Simulation summary

At the r2SCAN meta-GGA level, tetragonal ordered Hf₂ZrSi₀.₅Ge₀.₅O₈ (space group P4̄m2) (remark: doubtful: it includes the strain energy of another functional's geometry) shows an E_f of -3.3 eV atom⁻¹. At the PBE+D3(BJ) level, monoclinic ordered SnS₀.₆Se₁.₄ (space group Cm) shows an E_f of -0.4 eV atom⁻¹. At the DFT (PBE) level, InGa3B2Sb6 (space group P3m1) (remark: doubtful: it includes the strain energy of another functional's geometry) shows an E_f of 0.2 eV atom⁻¹. At the MACE-MPA-0 (machine-learned potential) level, La2YAlO6 (space group C2/m) shows an E_f of -3.5 eV atom⁻¹. At the DFT (PBE) level, orthorhombic VSnO₄ (space group Pnc2) shows an E_f of -1.9 eV atom⁻¹. At the DFT-LDA level, tetragonal LiAu₃ (space group I4/mmm) (remark: doubtful: it includes the strain energy of another functional's geometry) shows an E_f of -0.4 eV atom⁻¹. At the SevenNet-l3i5 (machine-learned potential) level, tetragonal ordered NbVGe₀.₅Si₀.₅ (space group P4mm) shows an E_f of -0.6 eV atom⁻¹. At the DFT (PBE) level, orthorhombic AsTaS₄ (space group Cmmm) shows an E_f of -0.4 eV atom⁻¹. According to DFT (PBEsol), Ga5Bi (space group R-3m) (remark: doubtful: it includes the strain energy of another functional's geometry) has an E_f of 0.1 eV atom⁻¹. According to r2SCAN meta-GGA, Al8P3As5 (space group Cm) (Cm order with 46% unlike pairs) (remark: doubtful: it includes the strain energy of another functional's geometry) has an E_f of -0.7 eV atom⁻¹. According to PET-MAD-S 1.6 (machine-learned potential), orthorhombic TiWN₂ (space group Pmm2) has an E_f of -1.2 eV atom⁻¹. According to DFT (PBEsol), double perovskite Ba₂ScNbO₆ has an E_f of -3.3 eV atom⁻¹. According to LAK, orthorhombic Ge₂BiIn₃Se₈ (space group C222) (remark: doubtful: it includes the strain energy of another functional's geometry) has an E_f of -0.3 eV atom⁻¹. According to WC, monoclinic ordered Mn₂Ga₀.₅Al₀.₅C₂ (space group C2/m) (remark: not the ground state; doubtful: it includes the strain energy of another functional's geometry) has an E_f of 0.3 eV atom⁻¹. According to MS2, HfSi (space group Cmmm) (remark: doubtful: it includes the strain energy of another functional's geometry) has an E_f of -0.4 eV atom⁻¹. In the lab, HfSi (Pnma) shows a formation enthalpy of -142.26 kJ/mol. At the DFT (PBE) level, monoclinic ordered IrNiGe₀.₅Si₁.₅ (space group Pm) (remark: doubtful: it includes the strain energy of another functional's geometry) shows an E_f of -0.5 eV atom⁻¹. At the rev-vdW-DF2 level, trigonal PbWS₃Se (space group P3m1) shows an E_f of -0.2 eV atom⁻¹. At the PET-OMat-S (machine-learned potential) level, hexagonal Ba₃SeTe₂ (space group P6̄m2) shows an E_f of -1.8 eV atom⁻¹. At the MACE-MPA-0 (machine-learned potential) level, tetragonal Al₂CoNi (space group P4/mmm) shows an E_f of -0.6 eV atom⁻¹. According to PET-OMAD-S (machine-learned potential), trigonal HfSiC₂ (space group P3m1) has an E_f of -0.1 eV atom⁻¹. At the revPBE level, tetragonal Ti₃Ga (space group P4/mmm) (remark: doubtful: it includes the strain energy of another functional's geometry) shows an E_f of -0.2 eV atom⁻¹. At the PET-MAD-S 1.6 (machine-learned potential) level, orthorhombic CuAlCl₄ (space group Cmmm) (remark: doubtful: it includes the strain energy of another functional's geometry) shows an E_f of -1.3 eV atom⁻¹. At the DFT (PBE) level, orthorhombic CoMnVS₄ (space group Imma) shows an E_f of -0.5 eV atom⁻¹. At the MACE-MPA-0 (machine-learned potential) level, rhombohedral Zr₄HfCN₄ (space group R3m) shows an E_f of -1.6 eV atom⁻¹.